| crystal | symmetry | case | method | remark | result | experiment |
|---|---|---|---|---|---|---|
| B1 MgS | - | - | HSE06@PBE | - | calculated smallest direct gap 4.966 eV | - |
| HfMnGe | #189 | +1.5% uniaxial strain along [0001], other dimensions held | r²SCAN | - | density of states within about 0.2 eV of the Fermi level 0.333 states/eV per atom; spin polarisation near the Fermi level 43.69 %; largest spin moment on one atom 3.134 μB | - |
| Ti2SiGe | #12 | - | r²SCAN | - | lattice constant a 4.400 Å; lattice constant b 3.669 Å; lattice constant c 7.562 Å; density 5.359 g/cm³; mean distance to the nearest neighbour 2.610 Å; β of the conventional cell 94.30 ° | - |
| GeSSe | #156 | - | MACE-MPA-0+D3(BJ) (machine-learned potential) | - | volume 21 Å³ per atom | - |
| TaWS2Se2 | P-6m2 | - | LDA | - | density of states within about 0.2 eV of the Fermi level 0.478 states/eV per atom | - |
| CuSnO2 | #99 | -2.4% biaxial strain in the (001) plane | PBE+D3(BJ) | doubtful | volume 15 Å³ per atom | - |
| MnFe3Ni3Co | #25 | at 6 GPa | GGA-PBEsol | - | density of states within about 0.4 eV of the Fermi level 1.244 states/eV per atom; spin polarisation near the Fermi level -23.28 %; largest spin moment on one atom 2.693 μB | - |
| SbAuPdSn | #156 | - | GGA-PBEsol | - | formation energy -0.3 eV per atom | - |
| TiVO4 | #113 | - | PBE+U | - | magnetic moment 0.2 μB per atom | - |
| NbPtSe2Te2 | #10 | at 1 GPa | PBE+D3(BJ) | - | longest distance from Te to its first shell of neighbours 2.763 Å; change in volume -2.280 % | - |
| TlBr | - | sheet | SCAN | - | electron affinity 2.2 eV | - |
| CdHgSeTe | R3m | - | r²SCAN | - | lowest optical phonon at the zone centre (negative if imaginary) 23.05 cm⁻¹ | - |
| LiNbS3 | #9 | at 16 GPa | TPSS | doubtful: it includes the strain energy of another functional's geometry | enthalpy relative to the R-3c structure -130.0 meV/atom | - |
| GaAl7As8 | #12 | -0.75% uniaxial strain along [100] | GGA-PBEsol | - | density of states within about 0.4 eV of the Fermi level 0.240 states/eV per atom; energy relative to the unstrained cell 0.428 meV/atom; uniaxial stress, positive in tension -1.080 GPa | - |
| Ta3VS10 | #38 | - | PET-MAD-S 1.6 (machine-learned potential) | without LO-TO splitting | highest zone-center phonon 498 cm⁻¹ | - |
| MoSTe | - | two-dimensional crystal | GGA-PBEsol | doubtful | ionization energy 4.4 eV | - |
| rock-salt AgCl | #225 | -1.6% uniaxial strain along [001] | LDA | - | calculated smallest direct gap 2.656 eV | unstrained AgCl (Fm-3m): smallest direct gap 5.15 eV |
| SnGe2O6 | #21 | - | GGA-PBEsol | - | density 3.627 g/cm³; mean distance to the nearest neighbour 1.760 Å; lattice constant a 5.494 Å; lattice constant b 9.797 Å; lattice constant c 6.124 Å; mean distance from the Sn site to its 4 nearest neighbours 1.932 Å | - |
| AgGaSeTe | #9 | - | GGA-PBEsol | doubtful: the gap is so narrow that the bands may be inverted | electron effective mass 0.04 electron masses | - |
| ZrPtS4 | #10 | - | PET-OMAD-S+D3(BJ) (machine-learned potential) | - | bulk modulus 52 GPa | - |
| Sr2HfZrO6 | #99 | - | SevenNet-0 (machine-learned potential) | - | volume 15 Å³ per atom | - |
| PbZnSSe | #156 | - | GGA-PBE | - | hole mass (harmonic mean over directions) 0.617 m_e | - |
| cubic ScN | - | - | r2SCAN+rVV10 | - | calculated band gap 0.3 eV | band gap 0.9 eV |
| C | - | sheet, +0.5% uniaxial strain in its plane, at right angles to a shortest lattice vector | GGA-PBE | - | work function 4.3 eV | - |
| ZnAl2O4 spinel | #227 | - | HSE06@PBE | - | calculated smallest direct gap 5.952 eV | - |
| ScB2N3 | #38 | on the lattice of AlB2N3 | LDA | doubtful | hole mass (harmonic mean over directions) 1.432 m_e | - |
| Pb2GeSn | #156 | at 2 GPa | r²SCAN | - | lattice constant a 4.487 Å; lattice constant c 15.34 Å; density 7.522 g/cm³; mean distance to the nearest neighbour 2.765 Å; shortest distance from Pb to its first shell of neighbours 2.719 Å; longest distance from Pb to its first shell of neighbours 2.935 Å | - |
| CaLa4ZnSe8 | I-4 | - | GGA-PBE | - | density 5.801 g/cm³; mean distance to the nearest neighbour 2.868 Å; lattice constant a 8.900 Å; lattice constant c 9.345 Å; mean distance from the Zn site to its 4 nearest neighbours 2.722 Å | - |
| PtNi6CuAl8 | #47 | -1% uniaxial strain along [001] | LDA | - | density of states within about 0.4 eV of the Fermi level 0.340 states/eV per atom; energy relative to the unstrained cell 0.197 meV/atom; uniaxial stress, positive in tension -0.724 GPa | - |
| MnP-type WP | Pnma | +0.75% biaxial strain in the (001) plane | PET-OMAD-S (machine-learned potential) | - | energy relative to the unstrained cell 1.321 meV/atom; mean in-plane stress, positive in tension 1.946 GPa | - |
| BP2N | #25 | - | GGA-PBE | - | volume 11 Å³ per atom | - |
| SbAs7 | #6 | +0.5% biaxial strain in the (100) plane | PBE+D3(BJ) | - | volume 22 Å³ per atom | - |